Calculated properties

Na3CeHo2S6 in C2/m was studied in r2SCAN meta-GGA, where its M_tot (excl. Ho 4f) equals 0.00 μB per formula unit.

Within r2SCAN meta-GGA, double perovskite Eu₂HoTaO₆ is found to have a M_tot (excl. Ho 4f) of 0.00 μB per formula unit.